Computed values

PBEsol predicts that a V_Ti[0] center in TiHfN2 (space group P4/mmm) (biaxial ε∥ = +2% on (001), 32 atoms/cell) has a mean density of states in a window of roughly ±0.4 eV centred on EF of 0.392 states/eV per atom. PBEsol predicts that a neutral Co vacancy in IrCoNiAl3 (space group P4mm) (24-atom cell) has a mean density of states in a window of roughly ±0.4 eV centred on EF of 0.406 states/eV per atom, a spin polarization near the Fermi level of 0.15 %, a net spin magnetization integrated over the cell of 0.336 Bohr magnetons and a maximum local spin moment of 0.185 Bohr magnetons. r²SCAN predicts that a V_P[0] center (site 1 of 2) in Ni4ZrSrP4 (space group C2/m) (30 atoms per supercell) has a mean density of states in a window of roughly ±0.4 eV centred on EF of 0.415 states/eV per atom. PBEsol gives Heusler SnAg2Li (space group Fm-3m) a mean density of states in a window of roughly ±0.4 eV centred on EF of 0.241 states/eV per atom. PBE+D3 predicts that Te3Se (space group Im-3m) has a mean density of states in a window of roughly ±0.4 eV centred on EF of 0.563 states/eV per atom. rev-vdW-DF2 predicts that S substituting for N (site 1 of 8) in WMoN2 (space group P3m1) (12.5% S) has a mean density of states in a window of roughly ±0.4 eV centred on EF of 0.476 states/eV per atom. PBEsol predicts that a Pt_Fe center (12-fold site) in diiron arsenide (Fe2As) (space group P4/nmm) (substitution level 1/16) has a mean density of states in a window of roughly ±0.4 eV centred on EF of 0.957 states/eV per atom, a spin polarization near the Fermi level of -50.99 %, a net spin magnetization integrated over the cell of 23.47 Bohr magnetons and a maximum local spin moment of 2.216 Bohr magnetons. optB88-vdW gives a S_Bi center in Tl2SbBi (space group P4/mmm) (substitution level 1/8) a mean density of states in a window of roughly ±0.4 eV centred on EF of 0.518 states/eV per atom. BLYP predicts that Na4RuPtSb4 (space group P-1) has a mean density of states in a window of roughly ±0.4 eV centred on EF of 0.477 states/eV per atom. rev-vdW-DF2 gives a Ge_Al center in Al2Ni (space group I4/mmm) (substitution level 1/18) a mean density of states in a window of roughly ±0.4 eV centred on EF of 0.287 states/eV per atom. PBE predicts that a B_Al center in CuAl2 (space group P-3m1) (substitution level 1/18) has a mean density of states in a window of roughly ±0.4 eV centred on EF of 0.282 states/eV per atom. rev-vdW-DF2 gives a V_W[0] center in WTaS4 (space group P-6m2) (24 atoms per supercell) a mean density of states in a window of roughly ±0.4 eV centred on EF of 0.649 states/eV per atom. PBEsol predicts that hexagonal rhenium diboride has a mean density of states in a window of roughly ±0.4 eV centred on EF of 0.221 states/eV per atom. PBEsol+D3(BJ) gives a V_Al[0] center (site 1 of 2) in dhcp aluminum (space group P6_3/mmc) (48 atoms per supercell) (remark: doubtful) a mean density of states in a window of roughly ±0.4 eV centred on EF of 0.424 states/eV per atom. r²SCAN gives a Nb_Ti center in PdTiSi2 (space group P2_1/m) (25% Nb substitution) (remark: doubtful: the average over energy may be far from the value at the Fermi level itself, and can even change the other way) a mean density of states in a window of roughly ±0.4 eV centred on EF of 0.365 states/eV per atom. PBEsol predicts that a N_C center in 211 MAX phase AlNb2C (substitution level 1/8) has a mean density of states in a window of roughly ±0.4 eV centred on EF of 0.364 states/eV per atom.